At the PET-OMat-S (machine-learned potential) level, TaNb₂P₃ (Imm2, #44) shows a formation energy of -0.96 eV/atom.